Computed values

PBEsol at r2SCAN's lattice run on anatase TiO2 in No. 141, N–N complex (N_O–N_O), q = +4, point group C2 finished: bond length N-N (at the defect) = 1.119 Å
RPBE at r2SCAN's lattice run on hexagonal La2O3 in No. 164, N–N complex (N_O–N_O), defect charge +3, 4-fold O site, point group C2h finished: bond length N-N (at the defect) = 1.188 Å
DFT (r2SCAN) run on cubic Sc2O3 in No. 206, N–N complex (N_O–N_O), q = +2, point group C2 finished: bond length N-N (at the defect) = 1.268 Å, net spin moment = 2 μB